SnAuCdLi (space group F-43m, #216) was studied in DFT-PBEsol (remark: doubtful), where its Fermi velocity averaged over the Fermi surface equals 10.19 10⁵ m/s.